Computed values

1. CaGa₂Se₂Te₂ (C2, monoclinic): hybrid DFT (HSE06) calculated minimum vertical band gap 2.740 eV
2. La₂ZnNiO₆ (R3̄, rhombohedral), lattice parameters set to La₂ZnPtO₆ values: evGW@r2SCAN calculated minimum vertical band gap 3.010 eV